Fe4Co2GaSb2 (space group Cmcm, orthorhombic) / r2SCAN / E_f: 0.1 eV/atom
Mo8Si15Sb (space group P4mm, tetragonal) / r2SCAN / E_f: -0.4 eV/atom
CeThO4 (space group R-3m, rhombohedral) / PBEsol / calculated energy gap: 2.0 eV
CaInN (space group P6_3mc, hexagonal) / r2SCAN+rVV10 / total magnetic moment per atom: 0.0 Bohr magnetons per atom
V7Te10 (space group C2/m) / r2SCAN+rVV10 (on a learned potential's structures, which DFT didn't relax again where its forces were small, with any size correction from that potential's own relaxations) / hydrogen interstitial migration energy along the most favorable pathway: 0.46 eV
Sr2CuRuO6 (space group P4/mbm, tetragonal) / r2SCAN / highest magnetic moment on any atom: 1.42 μB / magnetization: 0.00 T / absolute DOS spin polarization at EF: 0.00 % / E(lowest non-FM order) − E(FM): -24.3 meV per magnetic atom
AcRhSi3 (space group Cmcm, orthorhombic) / r2SCAN / density ρ: 7.24 g/cc / energy of cohesion: 5.35 eV/atom / N(EF): 0.33 per eV per atom
Mg3Co2 (space group P4/mbm, tetragonal) / r2SCAN / density ρ: 3.78 g/cc / energy of cohesion: 2.69 eV/atom / N(EF): 0.384 per eV per atom